Calculated properties

* Ba1 Cu8 P4 (I4/m): DFT-r2SCAN bulk modulus K 102 GPa
* ordered MgSn0.5Si0.5As2 (I-4): DFT-HSE06 calculated minimum direct energy gap 1.90 eV, calculated Eg^SOC 1.82 eV
* romarchite (tin monoxide), (001) slab: the study of adsorption in HSE06+D4 (starting from r²SCAN+rVV10's structures) ΔE_ads(CO) at the HSE06-D4 level -0.20 eV
* V2W4Mo3 (I4/mmm): DFT-r2SCAN crystal density 13.65 g/cc, formation energy with respect to competing phases 22 meV per atom, cohesive energy Ec 6.53 eV/atom, N(EF) 0.48 per eV per atom
* Mo1 O5 Zr1(100) (C2/c): DFT-r2SCAN surface energy per unit area 0.49 J m⁻²
* Ag1 B8 P8 Si15 (C2): DFT-r2SCAN ΔEf -0.12 eV/atom
* ordered In0.5GaAl0.5O3 (Cm): DFT-HSE06 net magnetic moment μ 0.00 μ_B/atom
* AuCu3-type UGe3(111): DFT-r2SCAN (remark: on (111), O next to U, H to Ge and U) r2SCAN H2O* dissociation barrier 0.77 eV, energy barrier for dissociating gaseous H2O on the surface (r²SCAN) 0.01 eV, r²SCAN co-adsorption energy of adjacent H2O fragments -1.01 eV, r2SCAN TS energy for H2O dissociation relative to the gas-phase molecule and clean surface 0.013 eV
* CuB2C8N8 (copper(II) tetracyanoborate) (C2/m): r²SCAN+rVV10 (remark: the magnetic order is undecided) net magnetic moment μ 0.05 μ_B/atom
* ordered Mg0.5Cd0.5Se0.5S0.5 (P3m1): r²SCAN+rVV10 V/N 25.4 A^3/atom
* La1 O12 Sc4 Y3 (Pm): HSE06 with spin-orbit coupling where it matters, over all directions me* 2.18 m_e
* AlSbO3 (R-3): r²SCAN+rVV10 net magnetic moment μ 0.00 μ_B/atom
* Au3 Nd3 Sb4 (I-43d): HSE06+D3 (remark: 4f levels left out) calculated energy band gap 0.87 eV
* stannite CuZn2InS4 (I-42m): an optimally tuned hybrid (PBE-based) tuned fraction of short-range exact exchange 26.6 %, Wannier function spread (tuning orbital) 0.66 Å²
* As1 Co1 Mn1 (Pnma): DFT-r2SCAN V/N 13.3 A^3/atom
* Zr6Cr7 (C2/m): DFT-r2SCAN net magnetic moment μ 0.00 μ_B/atom